DFT results

compound, space group, case, functional, remark, energy of substitution [eV]
Sb10Se3, "R-3m, rhombohedral", "sulfur atom occupying a selenium lattice site (6-fold site), 1/12 substitution", PET-OMAD-S (machine-learned potential), doubtful: it includes the strain energy of another functional's geometry, 0.1
Pd4In3, R-3, "Pb substituting for In, 1 in 12", DFT-r2SCAN, doubtful, 0.9
Hf4RhZn, "P4/mmm, tetragonal", "titanium atom occupying a hafnium lattice site (13-fold site), 1/16 substitution", rev-vdW-DF2, doubtful: it includes the strain energy of another functional's geometry, 0.2
Pt9ZnIn2, "P4/mmm, tetragonal", "silver atom occupying an indium lattice site, 1/4 substitution", PET-OMAD-S (machine-learned potential), -, 1.7
barium zirconium oxide (BaZrO3), "I4/mcm, tetragonal", "platinum atom occupying a zirconium lattice site, 1/8 substitution", DFT-r2SCAN, doubtful, 9.2
6H-BaRuO3, P63/mmc, "P substituting for O (site 2 of 2), 1 in 18", DFT-PBEsol, -, 4.2
Bi2O2ClBr, P4mm, "Cd substituting for Bi (site 2 of 2), 1 in 8", LAK, doubtful: it includes the strain energy of another functional's geometry, 1.7
RuIr3, I4/mmm, "Pd substituting for Ru, 1 in 8", DFT-PBEsol, doubtful, 0.5
In2B5N7, "Cm, monoclinic", "gallium atom occupying a boron lattice site (site 4 of 5), 1/15 substitution", MACE-MPA-0 (machine-learned potential), -, 1.3
Ba2Ag2SeTeF2, "P4mm, tetragonal", "bromine atom occupying a selenium lattice site, 1/4 substitution", r2SCAN+D4, doubtful: it includes the strain energy of another functional's geometry, 0.7
Ti3TaGa2C2, "P3m1, trigonal", "silicon atom occupying a carbon lattice site (next to 6 Ti), 1/8 substitution", DFT-PBEsol, -, 3.5
silver bismuth ditelluride (AgBiTe2), "R-3m, rhombohedral", "iodine atom occupying a tellurium lattice site, 1/14 substitution", DFT-HSE06, doubtful: it includes the strain energy of another functional's geometry, 0.2
Ba2LaRuO6, "R-3, rhombohedral", "platinum atom occupying a ruthenium lattice site, 1/4 substitution", MACE-MPA-0 (machine-learned potential), not the ground state, 1.4
Gd4PdGa12, Im-3m, "Si substituting for Ga (9-fold site), 1 in 24", MACE-MPA-0 (machine-learned potential), -, 0.3
uranium difluoride dioxide (UO2F2), -, "selenium atom occupying a fluorine lattice site in a sheet, 1/14 substitution", SevenNet-0 (machine-learned potential), -, 4.8
double perovskite NaLa2RuO6, -, "calcium atom occupying a sodium lattice site, 1/4 substitution", DFT-r2SCAN, not the ground state, -2.5
BaAgAuS2, "C2/m, monoclinic", "cadmium atom occupying a gold lattice site, 1/6 substitution", MS1, doubtful: it includes the strain energy of another functional's geometry, 0.8
In6P5As, "Pm, monoclinic", "silicon atom occupying a phosphorus lattice site (site 2 of 5), 1/10 substitution", DFT-PBEsol, -, 1.6
CdHgZn2S4, "Pm, monoclinic", "aluminum atom occupying a cadmium lattice site, 1/4 substitution", PET-OMat-S (machine-learned potential), -, -0.9
Hf2VC3, "I4/mmm, tetragonal", "boron atom occupying a carbon lattice site (next to 2 Hf and 4 V), 1/15 substitution", DFT-r2SCAN, -, 0.2
V2GaC MAX phase, -, "mercury atom occupying a gallium lattice site, 1/8 substitution", SCAN+rVV10, doubtful: it includes the strain energy of another functional's geometry, 1.1
D03-ordered triiron aluminide, -, "rhenium atom occupying an iron lattice site (next to 8 Fe), 1/24 substitution", DFT-PBEsol, -, 0.1
Sr2AuIn3, Cm, "Tl substituting for In (site 3 of 3), 1 in 12", DFT-PBEsol, -, 0.2
Ca4LaB3O10, "Cm, monoclinic", "sulfur atom occupying an oxygen lattice site (site 2 of 6), 1/20 substitution", PBEsol+D3(BJ), doubtful: it includes the strain energy of another functional's geometry, 3.9
CsCl-type ruthenium monosilicide, "Pm-3m, cubic", "tungsten atom occupying a silicon lattice site, 1/16 substitution", r2SCAN+SOC, -, 3.0
MgTiIrPt, "I-4m2, tetragonal", "cobalt atom occupying a platinum lattice site, 1/8 substitution", MACE-MPA-0 (machine-learned potential), -, 1.3
ilmenite cadmium metastannate, -, "sulfur atom occupying an oxygen lattice site, 1/24 substitution", DFT-PBEsol, -, 2.6
beta-MoGe2, I4/mmm, "Mn substituting for Mo, 1 in 9", DFT-r2SCAN, -, 1.1
Ti4N2AsSb, "P-6m2, hexagonal", "silicon atom occupying an arsenic lattice site, 1/4 substitution", DFT-PBEsol, -, 0.8
Cu3NiTe4, P-43m, "Br substituting for Te, 1 in 16", AM05, doubtful: it includes the strain energy of another functional's geometry, -0.6
potassium octahydridotriborate (KB3H8), "P21/m, monoclinic", "aluminum atom occupying a boron lattice site (4-fold site), 1/12 substitution", DFT-PBEsol, -, 0.8
ZrTiSn2S8, "P2/m, monoclinic", "arsenic atom occupying a sulfur lattice site (next to 2 Sn and 1 Zr), 1/16 substitution", rVV10, -, 1.8